First-principles data

[DFT-PBEsol] Cu2HgSiSeS2Te (Cm): volume = 22 Å³ per atom
[CHGNet 0.3.0 (machine-learned potential)] VPd5Te (P4/mmm), uniaxial strain ε = -0.75% along [001]: volume = 17 Å³ per atom
[DFT (r2SCAN)] V7Fe (I4/mmm): volume = 13 Å³ per atom
[r²SCAN+D3(BJ)] C4H10Se (P21), at 1 GPa: volume = 9 Å³ per atom
[Tersoff (force field)] ordered Si0.25Ge0.75 (P3m1): volume = 22 Å³ per atom
[DFT (r2SCAN)] Mg4ZnGa (P4/mmm), uniaxial strain ε = -1.5% along [100]: volume = 19 Å³ per atom
[MACE-MPA-0 (machine-learned potential)] U2Mn3Si (P63/mmc): volume = 15 Å³ per atom
[SevenNet-l3i5 (machine-learned potential)] W2CoAg (Pmm2): volume = 15 Å³ per atom